an extra In atom in amorphous SiOₓ with x = 1.5, charge 0, mean over cells' lowest sites | r²SCAN+rVV10 on r²SCAN geometries (remark: not checked against measurements; the glass is a bond-switching model) | solution energy (against bulk In) 1.49 eV | solution energy (against a free In atom) -1.15 eV
bare cobalt(0001) versus amorphous SiO2, OH coverage 4.1 nm⁻², initial uptake of MoOCl4 with no inhibitor, under 10 Pa of precursor | transition-state theory on optB88-vdW//r²SCAN+rVV10 (no better than guessing on published processes) (remark: r2SCAN+rVV10 missed its lab check on sticking probabilities; first steps on ideal surfaces, not a film's selectivity; one patch of a glass that a learned potential made; the slab has a lower form; this approach missed its lab check on selectivity; uptake on Co(0001) may be too high) | log10 of the uptake rate on Co(0001) over that on SiO2 (250 °C) 1.1 | log10 of the uptake rate on Co(0001) over that on SiO2 (400 °C) 1.9 | log10 of the uptake rate on Co(0001) over that on SiO2 (550 °C) 2.4
isolated neutral H–Hg atom pair, lowest-energy electronic solution found, head-on encounter, energy as ECM | scalar-relativistic LDA (remark: not checked against measurements) | distance of closest approach (at 1000 eV) 0.2278 Å | distance of closest approach (at 3000 eV) 0.1327 Å
amorphous phase of InGaZnO4 (270 K/ps quench), In atom (neighbours O at 2.12, 2.21, 2.22, 2.23, 2.24 and 2.28 Å; nearest metal Ga at 2.92 Å; 3.62 Å from the defect) at interstitial H (charge 0; as H on metal; nearest metals Zn at 1.7 Å, In at 2.1 Å, Ga at 2.7 Å, Zn at 2.8 Å and Ga at 3.0 Å) | HSE06 on r²SCAN geometries (remark: a learned potential made the glass; the structure isn't a minimum in HSE06; this form is never the stable one in HSE06) | net s spin on the atom (in its PAW sphere) -0.001 electrons | net p spin on the atom (in its PAW sphere) -0.001 electrons | net d spin on the atom (in its PAW sphere) 0.000 electrons
(101)-oriented α-cristobalite SiO2 with 4.9 × 10¹⁴ surface Si-CH3 groups/cm², surface Si atom (bonded to 3 O, and to O of the adsorbate; 2.3 Å below the adsorbate-free surface's top heavy atom) beside reacted O2 (turned into CH3O2 (with CH3 from the slab, on Si)), areal coverage of 0.61 per square nanometer | r²SCAN ΔSCF on r²SCAN+rVV10 geometries (remark: its lab check passed, but had no case like this; other products may be lower) | core-level Si 2p3/2 binding energy (from the vacuum level of the adsorbate-free surface, calibrated to one measured line) 107.61 eV | core-level Si 2p3/2 binding-energy shift (relative to the substrate's own line) 0.15 eV | initial-state part of the Si 2p3/2 shift (relative to the substrate's own line) 0.11 eV | final-state (screening) part of the Si 2p3/2 shift (relative to the substrate's own line) 0.04 eV
non-crystalline Si3N4 with areal densities of 4.3 fluorine atoms/nm² and 4.3 NH groups/nm², etch step (*N)3SiF + COF2(g) → (*N)2SiF2 + *N(COF) (COF2 breaking the Si-N back bond), Si center, neighbors before reaction F (1.58 Å), N (1.73 Å), N (1.77 Å) and N (1.80 Å), scission of the 1.77 Å bond, 1.16 nm² cell | rev-vdW-DF2//r²SCAN+rVV10 (remark: not checked against measurements; its edge-sharing tetrahedra may be unusually reactive; one patch of a glass that a learned potential made; one site of one small amorphous model; the surface is metastable, as it has a lower form) | reaction energy (from the separated reactants to the product) -1.13 eV
ligand substitution reaction [In(H2O)6]³⁺ + N2H4 → [In(N2H5)(OH)(H2O)4]³⁺ + H2O in water, ligand, in any protonation state: hydrazine | r²SCAN-D4/SMD//B3LYP-D4 with 12 explicit outer waters (remark: the same calculation in ωB97M-V/SMD missed its lab check; the method's mean absolute error on like measurements is 1.9 log units) | log10 of the binding constant at 25 °C 1.8
reaction Mo(N(CH3)2)4(g) + 8 O2(g) → Mo(s) + 8 CO2(g) + 12 H2(g) + 2 N2(g) | ωB97M(2) with measured sublimation enthalpies (remark: the same calculation in ωB97M-V missed its lab check) | reaction enthalpy at 298 K -32.93 eV
Si0.5Ge0.5(100)(2×1) at 1 ML Cl coverage (one Cl on each dimer atom), Si2H6 adsorbed, 10 Pa gas pressure, 1.22 nm² cell | transition-state theory on ωB97M-V//r²SCAN+rVV10 (remark: not checked against measurements; a lower, reacted state exists; one random arrangement of the alloy) | log10 of the equilibrium fractional coverage by the intact molecule, ignoring reactions (250 °C) -8.7
slab model of the orthorhombic Pca21 HfO2 (101) surface (free-standing, 6 cation layers), without surface passivation, polar axis along [001] | HSE06 on r²SCAN+rVV10 geometries (remark: not checked against measurements; includes the effect of the field from its faces' net charge; it may have no barrier to the lower form; only metastable) | excess energy per surface area (mean of both faces, relative to the crystal) 1.926 J/m² | energy relative to the bulk monoclinic (P21/c) phase 801.5 meV per cation
Si(100)-2×1 with the dangling bond of every dimer atom saturated by one F, etch step F2(g) → F (on a further Si) + F (on a further Si and its neighbour Si), with the surface's Si-Si parted (the first reaction of F2 near the C-Si dimer bond of (*Si)2(*SiF)CF; C in place of the reacting Si atom), computational cell spanning 1.18 nm² in the surface plane | r²SCAN+rVV10 (remark: so low a frequency is only rough) | lower bound on the transition state's imaginary frequency 120 cm-1
atomic H adsorbed on GaN(10-10), with one OH on each top Ga and one H on each top N, surface concentration 1.01E14 cm-2 | rev-vdW-DF2//r²SCAN+rVV10 (remark: not checked against measurements; a self-trapped state could be lower; the gap nearly closes, so it's sensitive to the cell and method) | adsorption energy (negative if bound) -1.09 eV | adsorption energy (against half a free H2 molecule) 1.34 eV